{"formula": "bare Al(111)", "case": "removal of one surface atom as Al(g), 0.83 nm² cell", "xc": "r²SCAN+rVV10", "remark": "not checked against measurements; an upper bound", "removal energy (at the easiest site found, with any ligands taken from the surface) [eV]": 4.39}
{"formula": "Ru(0001) surface carrying 7.9 adsorbed bromine atoms per nm², with no termination before adsorption", "case": "removal of one surface atom as RuBr(g), in-plane supercell area: 0.76 nm2", "xc": "RPBE//r²SCAN+rVV10", "remark": "not checked against measurements; an upper bound", "removal energy (at the easiest site found, with any ligands taken from the surface) [eV]": 5.08}
{"formula": "bare NiAl(110) following bromine adsorption, 17.3 × 10¹⁴ cm⁻² Br added", "case": "removal of one surface atom as AlBr3(g), in-plane supercell area: 0.92 nm2", "xc": "r²SCAN+rVV10", "remark": "not checked against measurements; a rebuilt layer, which a real surface needn't reach; an upper bound", "removal energy (at the easiest site found, with any ligands taken from the surface) [eV]": 0.40}
{"formula": "Si0.5Ge0.5(100)-(2×1), one H per dimer atom, with 1.6 H per nm² then replaced by I", "case": "removal of one surface atom as GeI(g), in-plane supercell area: 1.23 nm2", "xc": "r²SCAN+rVV10", "remark": "not checked against measurements; an upper bound; one random arrangement of the alloy", "removal energy (at the easiest site found, with any ligands taken from the surface) [eV]": 5.37}
{"formula": "silicon (100)-(2×1) with a single hydrogen on each dimer atom, after 3.4 H per nm² are replaced by fluorine", "case": "removal of one surface atom as SiF(g), in-plane supercell area: 1.18 nm2", "xc": "HSE06//r²SCAN+rVV10", "remark": "not checked against measurements; an upper bound", "removal energy (at the easiest site found, with any ligands taken from the surface) [eV]": 6.16}
{"formula": "rearranged OH-terminated amorphous InGaZnO4 after adsorption of 0.9 HF/nm²", "case": "removal of one surface atom as H2O(g), in-plane supercell area: 1.16 nm2", "xc": "rev-vdW-DF2//r²SCAN+rVV10", "remark": "not checked against measurements; an upper bound; one patch of a glass that a learned potential made", "removal energy (at the easiest site found, with any ligands taken from the surface) [eV]": 1.55}
{"formula": "hydroxylated wurtzite ZnO(0001) (5.6 bridging OH/nm²) with 5.5 OH/nm² exchanged for Br", "case": "removal of one surface atom as ZnBr2(g), in-plane supercell area: 1.08 nm2", "xc": "RPBE//r²SCAN+rVV10", "remark": "not checked against measurements; an upper bound; the polar slab has an unscreened field", "removal energy (at the easiest site found, with any ligands taken from the surface) [eV]": 1.90}
{"formula": "4H-SiC(0001), with one OH on each top Si atom, after replacing 6.1 OH per nm² by Cl", "case": "removal of one surface atom as SiCl(g), 0.98 nm² cell", "xc": "rev-vdW-DF2//r²SCAN+rVV10", "remark": "not checked against measurements; an upper bound; on the hexagonally stacked one of this polytype's two terraces; the starting surface has a lower form", "removal energy (at the easiest site found, with any ligands taken from the surface) [eV]": 8.58}
{"formula": "hydroxylated α-phase Al2O3(0001) with 15.3 bridging OH per nm², after adsorbing 5.8 HCl per nm²", "case": "removal of one surface atom as AlCl3(g), in-plane supercell area: 1.37 nm2", "xc": "r²SCAN+rVV10", "remark": "not checked against measurements; an upper bound", "removal energy (at the easiest site found, with any ligands taken from the surface) [eV]": 3.80}
{"formula": "initially bare Pt(111), after adsorbing 7.5 Br per nm²", "case": "removal of one surface atom as PtBr4(g), 0.80 nm² cell", "xc": "r²SCAN+rVV10", "remark": "not checked against measurements; a rebuilt layer, which a real surface needn't reach; an upper bound", "removal energy (at the easiest site found, with any ligands taken from the surface) [eV]": 5.50}
{"formula": "Ag(100) surface carrying 12.0 adsorbed bromine atoms per nm², with no termination before adsorption", "case": "removal of one surface atom as AgBr(g), in-plane supercell area: 1.33 nm2", "xc": "RPBE//r²SCAN+rVV10", "remark": "not checked against measurements; a rebuilt layer, which a real surface needn't reach; an upper bound", "removal energy (at the easiest site found, with any ligands taken from the surface) [eV]": 1.21}
{"formula": "HCl adsorbed on clean Ge(100)-p(2×2) with tilted dimers, 4.7 molecules nm⁻²", "case": "removal of one surface atom as GeCl4(g), in-plane supercell area: 1.28 nm2", "xc": "RPBE//r²SCAN+rVV10", "remark": "not checked against measurements; a rebuilt layer, which a real surface needn't reach; an upper bound", "removal energy (at the easiest site found, with any ligands taken from the surface) [eV]": 1.84}
{"formula": "HCl-dosed hydroxylated m-ZrO2(-111), 4.5 bridging OH/nm² before dosing and 6.0 HCl/nm² adsorbed", "case": "removal of one surface atom as ZrCl4(g), in-plane supercell area: 1.33 nm2", "xc": "HSE06//r²SCAN+rVV10", "remark": "not checked against measurements; a rebuilt layer, which a real surface needn't reach; an upper bound", "removal energy (at the easiest site found, with any ligands taken from the surface) [eV]": 4.01}
{"formula": "Cu(100) surface carrying 1.0 adsorbed nitrogen atoms per nm², with no termination before adsorption", "case": "removal of one surface atom as Cu(g), in-plane supercell area: 1.01 nm2", "xc": "r²SCAN+rVV10", "remark": "not checked against measurements; an upper bound", "removal energy (at the easiest site found, with any ligands taken from the surface) [eV]": 5.03}
{"formula": "rearranged amorphous SiO2 surface with free OH at an adsorbed HF coverage of 0.7 nm⁻²", "case": "removal of one surface atom as H2O(g), in-plane supercell area: 1.45 nm2", "xc": "rev-vdW-DF2//r²SCAN+rVV10", "remark": "not checked against measurements; a rebuilt layer, which a real surface needn't reach; an upper bound; one patch of a glass that a learned potential made", "removal energy (at the easiest site found, with any ligands taken from the surface) [eV]": 1.84}
{"formula": "AlN(10-10), with one NH2 on each top Al and one H on each top N, after adsorbing 4.3 HCl per nm²", "case": "removal of one surface atom as AlCl3(g), in-plane supercell area: 0.93 nm2", "xc": "HSE06//r²SCAN+rVV10", "remark": "not checked against measurements; an upper bound", "removal energy (at the easiest site found, with any ligands taken from the surface) [eV]": 3.48}